Computed values

Ca5Cr3O12Cl (P6_3); r2SCAN+U; me*: 17.00 m_e
Cs4Na2BiSb (P-6m2); r2SCAN+rVV10; me*: 0.18 m_e